Computed values

[DFT (LDA)] Sr2MgWO6 in I4/m, -2.4% biaxial strain in the (001) plane (remark: doubtful): directionally averaged hole effective mass (harmonic mean) = 8.075 m₀
[DFT-PBE] Cd1 S3 Se1 Zn3 in Cm: directionally averaged hole effective mass (harmonic mean) = 0.356 m₀, Voigt–Reuss–Hill shear modulus = 25.92 GPa, Young's modulus (Voigt–Reuss–Hill average) = 68.13 GPa, Poisson's ratio (Hill) = 0.314, isotropic aggregate V_P = 4.619 km/s
[DFT-PBEsol] Al1 In2 N4 Sc1 in Pm, +1% (100) biaxial strain (remark: doubtful): directionally averaged hole effective mass (harmonic mean) = 0.384 m₀
[DFT-PBEsol] Au1 Bi1 O2 in P3m1 (remark: doubtful): directionally averaged hole effective mass (harmonic mean) = 1.132 m₀
[DFT-r2SCAN] ferroelectric orthorhombic hafnium oxide, external pressure of 7.5 GPa: directionally averaged hole effective mass (harmonic mean) = 1.979 m₀
[DFT-PBE] Al1 Ga2 In2 N5 in C2221, ε_[010] = -0.5%, uniaxial: directionally averaged hole effective mass (harmonic mean) = 0.273 m₀, E_strained − E_unstrained = 0.143 meV atom⁻¹, applied uniaxial stress (σ > 0 for tension) = -0.614 GPa
[DFT-PBEsol] In3 N8 Sc4 Y1 in Pm, -0.8% (001) biaxial strain: directionally averaged hole effective mass (harmonic mean) = 0.593 m₀, E_strained − E_unstrained = 2.241 meV atom⁻¹, average of the two in-plane principal stresses (tension taken as positive) = -3.520 GPa
[DFT-PBE] KBiHf2O6 in Pmm2, +1.5% uniaxial strain along [100] (remark: doubtful): directionally averaged hole effective mass (harmonic mean) = 1.691 m₀
[mBJ] B2 Hg1 O6 Pb2 in R-3m (remark: doubtful): directionally averaged hole effective mass (harmonic mean) = 0.909 m₀
[DFT-PBE] O6 Si2 Sn1 in C222, +3% (100) biaxial strain (remark: doubtful): directionally averaged hole effective mass (harmonic mean) = 2.234 m₀, E_strained − E_unstrained = 10.38 meV atom⁻¹
[DFT-PBEsol] spinel cadmium aluminate, [001] axis strained by +1.6%, remaining dimensions unchanged (remark: doubtful): directionally averaged hole effective mass (harmonic mean) = 1.019 m₀
[PBE+SOC] cubic perovskite rubidium cadmium fluoride (remark: doubtful): directionally averaged hole effective mass (harmonic mean) = 1.041 m₀
[DFT-PBEsol] C2 Si1 Ti1 in P3m1, ε_[11-20] = -1.6%, uniaxial (remark: doubtful): directionally averaged hole effective mass (harmonic mean) = 1.603 m₀
[DFT-PBE] Hf1 O6 Sn1 Sr2 in P4/mmm: directionally averaged hole effective mass (harmonic mean) = 1.292 m₀
[DFT (LDA)] Hf1 O6 Pb2 Ti1 in Pmm2, biaxially strained by -3% in the (001) plane, cell otherwise fixed (remark: doubtful): directionally averaged hole effective mass (harmonic mean) = 0.419 m₀
[DFT-PBEsol] Ga3 O6 Sc1 in P-3m1 (remark: doubtful): directionally averaged hole effective mass (harmonic mean) = 0.672 m₀
[DFT-PBEsol] Bi2 Sb4 Se6 Te3, freestanding sheet, under an in-plane biaxial strain of +2.4%: directionally averaged hole effective mass (harmonic mean) = 0.972 m₀
[DFT-PBE] Al1 In3 P4 in P-43m: directionally averaged hole effective mass (harmonic mean) = 0.199 m₀
[DFT-PBEsol] Ba1 Hf2 O6 Sn1 in Pmm2, biaxially strained by +1.6% in the (001) plane, cell otherwise fixed (remark: doubtful): directionally averaged hole effective mass (harmonic mean) = 2.458 m₀
[DFT-PBE] In1 N5 Sc4 in R-3m, +0.75% (10-10) biaxial strain: directionally averaged hole effective mass (harmonic mean) = 0.399 m₀, E_strained − E_unstrained = 1.605 meV atom⁻¹, average of the two in-plane principal stresses (tension taken as positive) = 3.082 GPa
[DFT-PBEsol] Ge3 N8 Si3 in C2, biaxially strained by +3% in the (001) plane, cell otherwise fixed (remark: doubtful): directionally averaged hole effective mass (harmonic mean) = 1.440 m₀
[DFT (LDA)] Ge1 Sn1 Te2, freestanding sheet, under an in-plane biaxial strain of +1%: directionally averaged hole effective mass (harmonic mean) = 0.101 m₀, E_strained − E_unstrained = 1.862 meV atom⁻¹, mean in-plane stress (σ_xx + σ_yy)/2 (negative in compression) = 0.640 N/m
[DFT-r2SCAN] Li2 S4 Sn1 Sr1 in I-42m, ε_[100] = +2.4%, uniaxial: directionally averaged hole effective mass (harmonic mean) = 0.848 m₀, E_strained − E_unstrained = 2.598 meV atom⁻¹, applied uniaxial stress (σ > 0 for tension) = 1.542 GPa
[rev-vdW-DF2] zirconium disulfide in Pca21, ε_[100] = +1.5%, uniaxial: directionally averaged hole effective mass (harmonic mean) = 0.347 m₀
[PBE+D4] Cd2 Mg1 O4 Zn1 in Pm, -1.6% (100) biaxial strain: directionally averaged hole effective mass (harmonic mean) = 0.381 m₀
[DFT-PBEsol] Be2 Hg1 Se1 Te2 in Imm2: directionally averaged hole effective mass (harmonic mean) = 0.219 m₀
[vdW-DF2] HfGe2SiO8 in C2/m: directionally averaged hole effective mass (harmonic mean) = 1.656 m₀
[DFT-r2SCAN] Al2AsSb in R3m, -0.8% biaxial strain in the (0001) plane: directionally averaged hole effective mass (harmonic mean) = 0.220 m₀
[DFT-r2SCAN] tantalum pentoxide in Cm: directionally averaged hole effective mass (harmonic mean) = 2.232 m₀
[DFT-PBE] Mo1 Se4 W1 in P-3m1, ε_[11-20] = +1.2%, uniaxial: directionally averaged hole effective mass (harmonic mean) = 0.892 m₀
[DFT-PBE] HfSn3O8 in C2/m, +1.6% biaxial strain in the (001) plane: directionally averaged hole effective mass (harmonic mean) = 1.701 m₀
[GLLB-SC] Pb2ZrTiO6 in P4mm, -2% biaxial strain in the (100) plane: directionally averaged hole effective mass (harmonic mean) = 0.625 m₀